A neutral Zn atom on Ga's site in GaN(0001)-2×2, N adatom structure, H-covered (1.05 nm² slab cell) was studied in RPBE//r2SCAN+rVV10 (remark: r2SCAN+rVV10 missed its lab check; includes a rearrangement of the surface; the polar slab has an unscreened field), where its segregation energy from the fifth atomic layer to the top atomic layer (a site that bears an adatom) (negative if favourable) equals -0.43 eV.
An O atom (bonded to 1 In, 1 Ga and 1 Zn; 2.32 Å from the defect) at an O vacancy holding one H (charge -1; as H on metal; the missing O was bonded to 2 Ga and 1 Zn; nearest metals Ga at 1.4 Å, Ga at 1.4 Å, Zn at 1.9 Å, Ga at 3.8 Å and In at 3.8 Å) in low-density non-crystalline InGaZnO4 (mass density 5.24 g/cm³) was studied in DFT (r2SCAN) (remark: not checked against measurements; a learned potential made the glass; metals trap two of the electrons, and in HSE06 such forms are almost never as stable as charge +1; without the cell's charged background, about 0.2 eV higher per unit of positive charge; with the core hole its sign may differ), where its O 1s XPS binding energy shift (initial-state approximation) referenced to the mean of all O sites in the defect-free film equals 0.53 eV and its O 1s binding energy shift in the initial-state approximation, relative to the same atom without the defect equals -0.10 eV.
The reaction HfCp(NMe2)3 → C11H22HfN3* + H* (by C-H scission; HfCp(NMe2)3 = (cyclopentadienyl)tris(dimethylamido)hafnium) at a full inhibitor layer of trimethoxy(phenyl)silane (bound by SiPh(OMe)3 → SiC9H13O3* + ½ H2; 1.3 per nm²) on bare W(110) surface (surface cell area 1.48 nm², p = 10 Pa) was studied in transition-state theory on optB88-vdW//r2SCAN+rVV10 (remark: not checked against measurements; other bonds change too; with estimated vibrations), where its lg(k_rev/s⁻¹), T = 250 °C equals 1.2.
*SiH2F → *SiH2 + *F on t-WSi2(112) (tetragonal phase, Si-terminated) was studied in optB88-vdW//rev-vdW-DF2 (remark: the same calculation in rev-vdW-DF2 missed its lab check), where its energy barrier for the surface reaction from the adsorbed initial state equals 0.75 eV.
Within LDA on r2SCAN+rVV10 geometries, a slab model of the orthorhombic Pca21 HfO2 (011) surface (free-standing, 8 cation layers) ([001] polar axis, oxygen replaced with nitrogen on the positive face and with fluorine on the negative, 1 per face per 37 Å² cell) (remark: not checked against measurements) is found to have a surface energy per unit area (mean of both faces, relative to the crystal and free HF and NH3 and H2O at 0 K) of 2.0 J m⁻², an energy relative to the bulk monoclinic (P21/c) phase and free HF and NH3 and H2O at 0 K of 618.1 meV per cation, a bulk energy difference ΔE, parent phase minus monoclinic (P21/c) phase of 48.6 meV per cation and a vacuum level (VL) offset of the +P face with respect to the −P face of -0.19 eV.
An F atom (in F6Mo; bonded to Mo, and to Al of the surface; one of 4 alike) of reacted MoF6 (turned into F6MoO (with O from the slab, on Al)) on amorphous Al2O3 with 7.2 F per nm² (coverage 0.90 per nm²) was studied in r2SCAN ΔSCF on r2SCAN+rVV10 geometries (remark: its lab check passed, but had no case like this; one small patch, and a learned potential made the glass; the surface is metastable, as it has a lower form; other products may be lower), where its E_B(F 1s) (adsorbate-free surface E_vac = 0, calibrated to one experimental line) equals 692.62 eV.
Within DFT (r2SCAN), an O atom (neighbours Ga at 1.89 Å (which has 3 O), Zn at 1.93 Å (4 O), In at 2.11 Å (5 O); 3.18 Å from the defect) at an O vacancy (charge 0; the missing O was bonded to 2 In, 1 Ga and 1 Zn; nearest metals Zn at 1.7 Å, Ga at 1.7 Å, In at 2.6 Å, In at 3.0 Å and In at 3.7 Å) in amorphous indium gallium zinc oxide with an atomic ratio of In:Ga:Zn = 3:2:1 (remark: not checked against measurements; a learned potential made the glass; with the core hole its sign may differ) is found to have an O 1s XPS binding energy shift (initial-state approximation) referenced to the mean of all O sites in the defect-free film of -0.37 eV and an O 1s binding energy shift in the initial-state approximation, relative to the same atom without the defect of -0.25 eV.
Within harmonic transition-state theory on RPBE//rev-vdW-DF2, the SiH2N(CH3)2* ⟶ N(CH3)2* + SiH2* dissociation on the mixed Ru/Si-terminated (110) facet of RuSi (CsCl type) (remark: the saddle has no imaginary mode on a rigid slab) is found to have a 200 °C forward rate constant, log10(k/s⁻¹) of 2.0, a 300 °C forward rate constant, log10(k/s⁻¹) of 4.0, a 400 °C forward rate constant, log10(k/s⁻¹) of 5.4 and a base-10 logarithm of the per-site reverse rate constant in s⁻¹ at 300 °C and unit coverages of 11.8.
Within optB88-vdW//rev-vdW-DF2, surface decomposition of SiF2I* to SiF2* + I* on the Si termination of CoSi2(111) (remark: not checked against measurements) is found to have a reaction energy at infinite separation of the adsorbed species of -0.19 eV.
Within transition-state theory on rev-vdW-DF2//r2SCAN+rVV10, the reaction O-[C3H9Si]* + RuCpEt(CO)2 → O-Ru(C5H5)(CO)2* + [C3H9Si]Et (RuCpEt(CO)2 = dicarbonyl(cyclopentadienyl)(ethyl)ruthenium) at a full inhibitor layer of (dimethylamino)trimethylsilane (bound by SiMe3(NMe2) + H* → SiC3H9* + C2H7N; 0.7 per nm²) on methylated amorphous SiO2 (a model of SiOCH), with 2.8 Si-CH3 and 1.4 OH per nm² (1.45 nm² cell, gas at 10 Pa) (remark: not checked against measurements; a higher saddle may lie on the way; a spectator ligand has slipped on or left its metal; one patch of a glass that a learned potential made; the slab may have a lower form; with estimated vibrations) is found to have a log10 of the forward rate constant from the adsorbed state (s⁻¹) at 250 °C of -22.0.
Zn-doped polar orthorhombic ZrO2 (Pca2₁) with Zn on 3.12% of cation sites and charge-compensating vacancies on 1.56% of O sites ((111) film, -2% biaxial strain, one Zr31ZnO63 SQS) was studied in DFT (PBEsol) (remark: not checked against measurements), where its mean strain-clamped static permittivity, electronic plus ionic equals 25.6, its static dielectric constant perpendicular to the film plane at constant strain equals 26.9, its one third of the trace of the optical dielectric tensor equals 5.47, its static dielectric tensor component ε_11 at fixed strain, with 1 along the long axis a equals 21.4, its ε_22(0), electronic plus ionic, at fixed strain equals 26.5 and its static dielectric constant along the polar c axis at fixed strain equals 28.7.
Within HSE06 on r2SCAN geometries, an O atom (bonded to 3 Ga; 2.73 Å from the defect) at an O vacancy holding one H (charge +1; as H on metal; the missing O was bonded to 3 Ga; nearest metals Ga at 1.8 Å, Ga at 2.0 Å, Ga at 2.0 Å, Zn at 3.2 Å and Ga at 3.4 Å) in amorphous Ga-Zn-O with Ga:Zn = 5:1 (remark: such values missed their lab check; a learned potential made the glass; includes a lasting rearrangement of the glass) is found to have a ¹⁷O quadrupole coupling constant (C_Q) of 5.83 MHz.
the gas-phase reaction Zr(N(CH3)2)4 + SiH3NHSiH3 → Zr(N(SiH3)2)(N(CH3)2)3 + HN(CH3)2 (second reactant: a molecular model of an imide bridge; surface modeled: silicon nitride) was studied in ωB97X-D3(BJ), where its entropy of activation at 298 K with respect to the free reactants (singlet channel, 1 bar standard state) equals -218.8 J/(mol K) and its ZPE(TS) − ΣZPE(isolated reactants) for the singlet path equals 0.6 kJ/mol.
one Ta atom on free-standing pristine monolayer 1T-TiS2 was studied in HSE06+rVV10 on r2SCAN+rVV10 geometries (remark: not checked against measurements; a trap on the path costs more to leave), where its penetration barrier through the sheet from the landing site equals 0.47 eV.
the gas-phase reaction Ru(PhEt)(chd) → Ru(PhEt) + chd (PhEt: ethylbenzene, chd: 1,3-cyclohexadiene) was studied in r2SCAN-D4//PBE0-D3(BJ) (remark: not checked against measurements), where its BDE_298 equals 362.5 kJ/mol.
Within RPBE//r2SCAN+rVV10, the reaction Cu* + Hacnac(g) → Cu vacancy holding 1 H + Cu(acnac)(g) (acnac = 4-iminopent-2-en-2-olate) at a top Cu atom (originally bonded to 1 O) on clean Cu2O(111) (lateral cell area of 1.24 nm²) (remark: r2SCAN+rVV10 missed its lab check on which materials etch; its electronic state is in doubt) is found to have a net reaction energy per atom removed of 0.98 eV.